r2SCAN+rVV10 run on C₆H₁₆CaN₁₄O₁₀ (P1̄, No. 2) finished: formation energy = -0.5 eV/atom
r2SCAN+rVV10 shifted to the HSE06 gap run on SrMg5Br12 (C2/m) finished: refractive index at long wavelengths = 1.83, electronic permittivity = 3.34, refractive index at 589 nm = 1.86, birefringence at long wavelengths = 0.027, birefringence at 589 nm = 0.029, Abbe number = 36
r2SCAN meta-GGA run on O1 Si1 Y1 (R3̄m, No. 166) finished: mean Bader basin volume (Y) = 13.6 Å³, mean Bader basin volume (Si) = 23.1 Å³, mean Bader basin volume (O) = 14.9 Å³
r2SCAN meta-GGA run on Ba2 Pb1 (Pnma, No. 62) finished: electron density of states mass = 0.35 m_e, effective density of conduction states at 300 K = 5.2e+18 per cm³, distance to the next conduction band = 0.30 eV, hole mass = 0.36 m_e, hole density of states mass = 0.55 m_e, effective density of valence states at 300 K = 1e+19 per cm³